GGA-PBEsol predicts that BaPt5Si in P4/mmm has an incompressibility of 157 GPa.
r2SCAN+rVV10 gives BeCd2HgTe4 in Pmn2_1, orthorhombic an incompressibility of 46 GPa.
r²SCAN gives ErCl3 in C2/m, monoclinic an incompressibility of 14 GPa.
r²SCAN gives GeSb3O6 in P2_1, monoclinic an incompressibility of 27 GPa.
r2SCAN+rVV10 predicts that ZnAl2GeSb4 in Pmn21 has an incompressibility of 56 GPa.
r2SCAN+rVV10 predicts that Bi6SnPbLiNa in R3m, rhombohedral has an incompressibility of 33 GPa.
r2SCAN+rVV10 gives La2MgZrS6 in P21/c an incompressibility of 78 GPa.
r2SCAN+U predicts that Rb3NiO4 in C2/m, monoclinic has an incompressibility of 33 GPa.
r²SCAN predicts that InS in P2/m has an incompressibility of 26 GPa.
GGA-PBEsol gives NbZrC in P4/nmm, tetragonal an incompressibility of 203 GPa.
r²SCAN predicts that SiO2 in Ia-3d has an incompressibility of 101 GPa. Experiment gives SiO2 (amorphous, fused quartz) a bulk modulus of 36.5 GPa (approximate).
r²SCAN predicts that LiNi4Be3 in Im-3m has an incompressibility of 170 GPa.
GGA-PBEsol gives SnRu3Sc4 in Im-3m, cubic an incompressibility of 139 GPa.
r2SCAN+rVV10 predicts that Au2Pd7Y3 in P4/mmm, tetragonal has an incompressibility of 145 GPa.
r2SCAN+rVV10 gives C29H4 in P-1, triclinic an incompressibility of 145 GPa.
r2SCAN+rVV10 gives Ta3As2 in I4/mmm, tetragonal an incompressibility of 117 GPa.